With r²SCAN, we obtain for LiScSi2O6 (space group C2/c) a single-crystal elastic constant C46 of -4.9 GPa.